Computed values

In4SnSe4 (space group Pa-3) | DFT-r2SCAN | directional harmonic mean hole mass ⟨1/m_h*⟩⁻¹: 0.366 m_e